Simulation summary

Within rev-vdW-DF2, the band of the O-H stretch of hydrogen-bonded OH bonded to Si (one mode per cell) at the reacting site before the step O-Hf(OMe)3* + H2S → O-Hf(OMe)2(SH)* + MeOH (earlier: Hf(OMe)4 monomer binds at O-H and loses OMe as MeOH) on α-cristobalite SiO2(101) with 4.9 single silanols per nm² (1.6 nm² cell) is found to have a bond length averaged over the stretching bonds of 0.992 angstrom.